Computed values

Formula & Case & Functional & Remark & Energy of the activated complex relative to the reactant in the gas phase [eV] \\
\hline
reaction Rh(EtCp)(chd)* → Rh(cyclo[C(CHCH3)CHCHCHCH])(chd)* + H* on Rh(211) precovered with 7.9 O per nm² & 1.78 nm² cell, chd: 1,3-cyclohexadiene & r2SCAN+rVV10//rev-vdW-DF2 & the same calculation in rev-vdW-DF2 missed its lab check on clean surfaces' barriers; the layer rearranges into a higher form than its reference, and a lower one may exist; the slab's lower magnetic state isn't used & -1.10 \\